Simulation summary

r2SCAN+rVV10 gives a neutral V_{Ti} center in Ti2CSb (space group No. 166) (supercell size: 28 atoms) a density of states within about 0.4 eV of the Fermi level of 0.660 states/eV per atom.

HSE12 gives Sr2Rh5Zn5 (space group No. 47) a density of states within about 0.4 eV of the Fermi level of 0.312 states/eV per atom.

optB88-vdW predicts that the (101) surface of Sc5ZrIn4 (space group P4/mmm) (9.7 Å film) (remark: doubtful: it includes the strain energy of another functional's geometry) has a surface energy of 1.42 J/m2.

HISS predicts that the (100) Sr2ZnPAs surface (space group No. 36) (slab thickness = 8.4 Å) has a calculated smallest direct gap of 1.388 eV.

DFT-r2SCAN predicts that a neutral Ge-on-Sn antisite in SnGe7 (space group Imm2) (32-atom cell) has a density of states within about 0.4 eV of the Fermi level of 0.049 states/eV per atom.

DFT-r2SCAN predicts that the (100) LaAg3Al surface (space group No. 107) (slab thickness = 6.4 Å) has a mean distance to the nearest neighbour of 2.688 Å, a distance between the film's outermost nuclei of 4.506 Å and a shortest distance between two atoms of 2.483 Å.

PET-MAD-S 1.6 (machine-learned potential) gives Ca4BiTe2I (space group No. 139) an energy of formation of -1.67 eV/atom.

DFT-PBEsol predicts that a neutral Ag_{Pd} center in PdAgO3 (space group No. 65) (supercell size: 30 atoms) (remark: doubtful: the average over energy may be far from the value at the Fermi level itself, and can even change the other way) has a density of states within about 0.4 eV of the Fermi level of 0.432 states/eV per atom.

optPBE-vdW gives a neutral V_{Ti} center (site 1 of 2) in Ti3SiO8 (space group No. 10) (supercell size: 48 atoms) (remark: doubtful: the moment doesn't fit the electron count, so bands are partly filled on this k-mesh) a net spin moment of the cell of 2.668 μB and a largest spin moment on one atom of 0.549 μB.

DFT-r2SCAN predicts that Sr5Zn2 (space group No. 15) has a volume of 41.9 Å³/atom.

DFT-PBEsol predicts that CuInSbS4 (space group Imma) has an energy of formation of -0.38 eV/atom.

r2SCAN+rVV10 predicts that a Sb_{Te} center (site 2 of 3) in Mg3Cd2ZnTe6 (space group No. 115) (site fraction 1/24) (remark: doubtful: it includes the strain energy of another functional's geometry) has a substitution energy of 2.08 eV.

r2SCAN+rVV10 gives the (11-20) KMnSbI6 surface (space group No. 149) (slab thickness = 3.8 Å) a net moment of 0.56 μB/atom.

r2SCAN+rVV10 predicts that Ti13Ni2 (space group No. 2) (remark: doubtful: it includes the strain energy of another functional's geometry) has an energy of formation of -0.08 eV/atom.

DFT-r2SCAN predicts that a Ru_{Fe} center in AgFeF4 (space group No. 63) (site fraction 1/6) (remark: not the ground state) has a net spin moment of the cell of 26 μB and a largest spin moment on one atom of 4.140 μB.

DFT-r2SCAN gives a (11-20) film of BaRhCu2 (roughly 8 angstroms thick, using the ordered phase's crystallographic axes, outermost copper atoms replaced by palladium) a work function of 3.37 eV.

PET-OMat-S (machine-learned potential) predicts that PuI3 (space group No. 63) (remark: doubtful: it includes the strain energy of another functional's geometry) has an energy of formation of -1.26 eV/atom. As measured, it has a formation enthalpy of -133 kcal/mol (298 K).

DFT-PBEsol predicts that Sc2MnS4 (space group No. 141) (remark: not the ground state) has a lattice constant a of 7.396 Å and a lattice constant c of 10.44 Å.

DFT-PBEsol predicts that a Mo_{V} center (next to 4 Co, 6 Ga and 4 V) in V3Co2Ga2 (space group No. 166) (site fraction 1/12) has a substitution energy of 0.47 eV.

DFT (LDA) gives Sn substituting for In (site 3 of 3) in Ca2In8Ga (space group Cmmm) (1 in 24) (remark: doubtful: it includes the strain energy of another functional's geometry) a substitution energy of 0.12 eV.

DFT-HSE06 predicts that Tl2SnF2BrCl3 (space group No. 5) (remark: doubtful: it includes the strain energy of another functional's geometry) has an energy of mixing from Tl2SnF2Cl4 and Tl2SnF2Br4 in the C2/m structure of -0.138 meV/atom.

DFT-HSE06 predicts that an Au_{Nb} center (site 1 of 2) in triclinic BiNbO4 (site fraction 1/4) has a calculated gap between filled and empty levels of 1.988 eV.

EAM (force field) predicts that W2Co3Cu3 (space group No. 155) has a volume of 13.0 Å³/atom.

rVV10 predicts that CuAlSe2 (space group No. 5) has a calculated band gap of 0.77 eV. When CuAlSe2 (chalcopyrite, I-42d) is measured, the band gap is 2.67 eV.